formula & system & theory & nearest-neighbor F–Zn distance (3 Zn atoms) [Å] & F–Zn stretching force constant for the 3 nearest Zn neighbors [eV/Å²] & nearest-neighbor F–O distance (3 O atoms) [Å] & F–O stretching force constant for the 3 nearest O neighbors [eV/Å²] & F–Zn distance (4th to 6th nearest Zn atoms) [Å] & radial spring constant between fluorine and the 4th to 6th closest zinc atoms [eV/Å²] \\
\hline
zincite (ZnO) & Fᵢ center, net charge -1 e & DFT (PBEsol) & 2.03 & 4.6 & 2.36 & 5.1 & 2.50 & -0.1 \\